Computed values

compound, symmetry, case, method, remark, net spin moment of the cell [μB], largest spin moment on one atom [μB]
CaGa2As2, No. 166, "Ge on the Ga site, site fraction 1/14", PBE, "doubtful: the moment doesn't fit the electron count, so bands are partly filled on this k-mesh", 0.546, 0.046